Computed values

Formula & Case & Theory & Remark & Result \\
\hline
a-GaZnO (Ga:Zn = 1:1) & O atom (bonded to 4 Zn; 3.59 Å from the defect) at an O vacancy (charge 0; the missing O was bonded to 1 Ga and 2 Zn; nearest metals Ga at 1.4 Å, Zn at 1.6 Å, Zn at 2.2 Å, Ga at 3.1 Å and Ga at 3.5 Å) & HSE06 on r2SCAN geometries & such values missed their lab check; a learned potential made the glass & quadrupole coupling C_Q of ¹⁷O -2.52 MHz \\
glassy InGaZnO$_{4}$ & O atom (bonded to 2 In and 1 Ga; 3.28 Å from the defect) at an O vacancy (charge 0; the missing O was bonded to 2 In and 1 Zn; nearest metals In at 1.7 Å, In at 2.0 Å, Zn at 2.6 Å, Ga at 3.4 Å and Ga at 3.7 Å) & HSE06 on r2SCAN geometries & such values missed their lab check; a learned potential made the glass & quadrupole coupling C_Q of ¹⁷O 4.29 MHz \\
amorphous In-Ga-Zn-O (In:Ga:Zn = 5:1:3) & O atom (bonded to 1 In, 1 Ga and 1 Zn at 1.83 to 1.99 Å), sample 3, generated by quenching, no defect introduced & LAK on r2SCAN geometries & such values missed their lab check; a learned potential made the glass & quadrupole coupling C_Q of ¹⁷O 4.65 MHz \\
amorphous In-Ga-Zn oxide (In:Ga:Zn = 1:3:2) & O atom (bonded to 2 In and 1 Ga; 2.98 Å from the defect) at an O vacancy (charge +2; the missing O was bonded to 1 In, 1 Ga and 1 Zn; nearest metals Zn at 2.4 Å, In at 2.5 Å, Ga at 2.8 Å, Zn at 3.1 Å and Zn at 3.3 Å) & DFT (r2SCAN) & such values missed their lab check; a learned potential made the glass; the sign means little, as η is near 1 & quadrupole coupling C_Q of ¹⁷O -5.75 MHz; field-gradient asymmetry η 0.95 \\
amorphous In-Ga oxide (In:Ga = 1:1) & O atom (bonded to 2 In and 2 Ga; 3.13 Å from the defect) at an O vacancy (charge +2; the missing O was bonded to 2 In and 1 Ga; nearest metals Ga at 2.5 Å, In at 2.5 Å, In at 2.6 Å, Ga at 2.7 Å and In at 3.4 Å) & DFT (r2SCAN) & such values missed their lab check; a learned potential made the glass & quadrupole coupling C_Q of ¹⁷O -2.04 MHz; field-gradient asymmetry η 0.48 \\
amorphous In-Ga-Zn-O (In:Ga:Zn = 2:1:1) & O atom (bonded to 2 In and 2 Zn; 2.84 Å from the defect) at interstitial H (charge -1; as H on metal; nearest metals Zn at 1.7 Å, In at 1.9 Å, In at 2.6 Å, Zn at 2.7 Å and In at 3.0 Å) & HSE06 on r2SCAN geometries & such values missed their lab check; a learned potential made the glass; usually not the lowest form at this charge & quadrupole coupling C_Q of ¹⁷O -2.77 MHz \\
glassy Ga$_{2}$O$_{3}$ & O atom (bonded to 3 Ga at 1.85 to 1.92 Å) (the higher in coupling of 2 such), sample 4, generated by quenching, no defect introduced & r2SCAN with semicore states & such values missed their lab check; a learned potential made the glass & quadrupole coupling C_Q of ¹⁷O 6.41 MHz \\
a-GaZnO (Ga:Zn = 1:2) & O atom (bonded to 4 Zn; 3.13 Å from the defect) at an O vacancy holding one H (charge +1; as H on metal; the missing O was bonded to 2 Ga and 1 Zn; nearest metals Ga at 1.8 Å, Zn at 1.9 Å, Zn at 2.5 Å, Ga at 3.2 Å and Zn at 3.6 Å) & HSE06 on r2SCAN geometries & such values missed their lab check; a learned potential made the glass; includes a lasting rearrangement of the glass & quadrupole coupling C_Q of ¹⁷O 4.24 MHz \\
amorphous In-Ga-Zn-O (In:Ga:Zn = 3:1:1) & O atom (bonded to 3 In; 3.16 Å from the defect) at an O vacancy holding one H (charge +1; as H on metal; the missing O was bonded to 2 In and 1 Ga; nearest metals Ga at 1.6 Å, In at 2.2 Å, In at 2.6 Å, In at 3.2 Å and In at 3.6 Å) & HSE06 on r2SCAN geometries & such values missed their lab check; a learned potential made the glass & quadrupole coupling C_Q of ¹⁷O 4.18 MHz \\
amorphous In-Ga-Zn-O (In:Ga:Zn = 3:2:1) & O atom (bonded to 2 In and 1 Ga; 3.01 Å from the defect) at an O vacancy (charge +2; the missing O was bonded to 2 In, 1 Ga and 1 Zn; nearest metals Zn at 2.5 Å, In at 2.8 Å, Ga at 2.8 Å, In at 3.3 Å and In at 3.5 Å) & LAK on r2SCAN geometries & such values missed their lab check; a learned potential made the glass; includes a lasting rearrangement of the glass & quadrupole coupling C_Q of ¹⁷O 5.01 MHz \\
amorphous In-Ga-Zn-O (In:Ga:Zn = 1:1:2) & O atom (bonded to 3 In at 2.03 to 2.13 Å), sample 1, generated by quenching, no defect introduced & DFT (r2SCAN) & such values missed their lab check; a learned potential made the glass & quadrupole coupling C_Q of ¹⁷O 5.81 MHz; field-gradient asymmetry η 0.38 \\
a-InZnO (In:Zn = 1:3) & O atom (bonded to 4 Zn; 3.58 Å from the defect) at interstitial H (charge +1; as a hydroxyl; nearest metals Zn at 2.5 Å, Zn at 2.5 Å, Zn at 2.5 Å, Zn at 2.6 Å and Zn at 2.7 Å) & DFT (r2SCAN) & such values missed their lab check; a learned potential made the glass & quadrupole coupling C_Q of ¹⁷O 2.66 MHz; field-gradient asymmetry η 0.80 \\
glassy In$_{2}$O$_{3}$ & O atom (bonded to 3 In; 3.86 Å from the defect) at an O vacancy (charge 0; the missing O was bonded to 3 In; nearest metals In at 1.9 Å, In at 2.4 Å, In at 3.1 Å, In at 3.7 Å and In at 3.8 Å) & LAK on r2SCAN geometries & such values missed their lab check; a learned potential made the glass; the structure isn't a minimum in HSE06; it may ionize in a larger cell; includes a lasting rearrangement of the glass & quadrupole coupling C_Q of ¹⁷O 3.58 MHz \\
amorphous In-Ga-Zn-O (In:Ga:Zn = 10:1:1) & O atom (bonded to 3 In at 2.05 to 2.09 Å), sample 2, generated by quenching, no defect introduced & DFT (r2SCAN) & such values missed their lab check; a learned potential made the glass & quadrupole coupling C_Q of ¹⁷O 4.99 MHz; field-gradient asymmetry η 0.64 \\
amorphous In-Ga-Zn-O (In:Ga:Zn = 1:3:6) & O atom (bonded to 1 Ga and 3 Zn; 3.81 Å from the defect) at an O vacancy (charge +2; the missing O was bonded to 1 Ga and 3 Zn; nearest metals Zn at 2.1 Å, Ga at 2.3 Å, Zn at 2.5 Å, Zn at 2.6 Å and Zn at 3.1 Å) & LAK on r2SCAN geometries & such values missed their lab check; a learned potential made the glass; includes a lasting rearrangement of the glass & quadrupole coupling C_Q of ¹⁷O 2.41 MHz \\
amorphous In-Ga-Zn-O (In:Ga:Zn = 2:1:2) & O atom (neighbours Ga at 1.95 Å (which has 4 O), Zn at 2.08 Å (4 O), In at 2.12 Å (6 O), In at 2.27 Å (6 O); 2.77 Å from the defect) at an O vacancy holding two H (charge 0; as two H on metals; the missing O was bonded to 2 In, 1 Ga and 1 Zn; nearest metals Zn at 1.9 Å, In at 2.2 Å, Ga at 2.3 Å, In at 2.6 Å and Zn at 3.1 Å) & DFT (r2SCAN) & such values missed their lab check; a learned potential made the glass; includes a lasting rearrangement of the glass; the sign means little, as η is near 1 & quadrupole coupling C_Q of ¹⁷O -2.93 MHz; field-gradient asymmetry η 0.92 \\
amorphous In-Ga-Zn-O (In:Ga:Zn = 2:1:3) & O atom (bonded to 3 In; to 4 In without the defect; 2.44 Å from the defect) at interstitial H (charge -1; as H on metal; nearest metals In at 1.8 Å, In at 2.5 Å, In at 2.9 Å, In at 3.2 Å and Zn at 3.3 Å) & DFT (r2SCAN) & such values missed their lab check; a learned potential made the glass; usually not the lowest form at this charge & quadrupole coupling C_Q of ¹⁷O 5.24 MHz; field-gradient asymmetry η 0.52 \\
a-InGaO (In:Ga = 1:5) & O atom (bonded to 4 Ga; to 3 Ga without the defect; 3.39 Å from the defect) at an O vacancy holding one H (charge +1; as H on metal; the missing O was bonded to 3 Ga; nearest metals Ga at 2.0 Å, Ga at 2.2 Å, Ga at 2.7 Å, Ga at 3.0 Å and Ga at 3.3 Å) & HSE06 on r2SCAN geometries & such values missed their lab check; a learned potential made the glass; includes a lasting rearrangement of the glass; the sign means little, as η is near 1 & quadrupole coupling C_Q of ¹⁷O 3.03 MHz \\
a-InZnO (In:Zn = 1:1) & O atom (bonded to 2 In and 2 Zn; 3.01 Å from the defect) at interstitial H (charge -1; as a hydroxyl; nearest metals Zn at 2.3 Å, In at 2.5 Å, In at 2.6 Å, In at 2.8 Å and In at 2.8 Å) & LAK on r2SCAN geometries & such values missed their lab check; a learned potential made the glass; metals trap two of the electrons, and in HSE06 such forms are almost never as stable as charge +1; includes a lasting rearrangement of the glass & quadrupole coupling C_Q of ¹⁷O 3.28 MHz \\
a-GaZnO (Ga:Zn = 1:5) & O atom (bonded to 4 Zn at 1.98 to 2.08 Å), sample 2, generated by quenching, no defect introduced & HSE06 on r2SCAN geometries & such values missed their lab check; a learned potential made the glass & quadrupole coupling C_Q of ¹⁷O -2.94 MHz \\
amorphous In-Ga-Zn-O (In:Ga:Zn = 1:1:4) & O atom (neighbours Ga at 1.79 Å (which has 4 O), Zn at 1.93 Å (4 O), Zn at 1.94 Å (4 O); 3.59 Å from the defect) at an O vacancy (charge +2; the missing O was bonded to 1 In, 1 Ga and 2 Zn; nearest metals Ga at 2.0 Å, Zn at 2.1 Å, Zn at 2.6 Å, In at 2.7 Å and Zn at 3.2 Å) & DFT (r2SCAN) & such values missed their lab check; a learned potential made the glass; includes a lasting rearrangement of the glass & quadrupole coupling C_Q of ¹⁷O 4.96 MHz; field-gradient asymmetry η 0.58 \\
amorphous In-Zn oxide (In:Zn = 1:2) & O atom (bonded to 3 In and 2 Zn at 2.05 to 2.33 Å), defect-free, quenched sample 1 & DFT (r2SCAN) & such values missed their lab check; a learned potential made the glass & quadrupole coupling C_Q of ¹⁷O -2.46 MHz; field-gradient asymmetry η 0.63 \\
amorphous In-Ga-Zn oxide (In:Ga:Zn = 4:2:3) & O atom (bonded to 1 In and 3 Zn; 3.74 Å from the defect) at interstitial H (charge -1; as H on metal; nearest metals In at 1.8 Å, Ga at 2.3 Å, Ga at 2.7 Å, Zn at 2.8 Å and Zn at 3.0 Å) & DFT (r2SCAN) & such values missed their lab check; a learned potential made the glass; usually not the lowest form at this charge & quadrupole coupling C_Q of ¹⁷O 1.97 MHz; field-gradient asymmetry η 0.78 \\
a-GaZnO (Ga:Zn = 2:1) & O atom (bonded to 3 Zn; to 1 Ga and 3 Zn without the defect; 2.40 Å from the defect) at an O vacancy (charge +2; the missing O was bonded to 2 Ga and 2 Zn; nearest metals Ga at 1.8 Å, Zn at 2.3 Å, Zn at 2.6 Å, Ga at 2.6 Å and Zn at 3.0 Å) & DFT (r2SCAN) & such values missed their lab check; a learned potential made the glass; includes a lasting rearrangement of the glass & quadrupole coupling C_Q of ¹⁷O 5.07 MHz; field-gradient asymmetry η 0.30 \\